DyPdBi in F-43m, H_i center, in the growth that favours it most / r2SCAN with HSE06 band edges / ΔEf(q = +1) with the Fermi energy at the VBM: 1.70 eV / ΔEf(q = 0) with the Fermi energy at the VBM: 1.53 eV / ΔEf(q = -1) with the Fermi energy at the VBM: 1.54 eV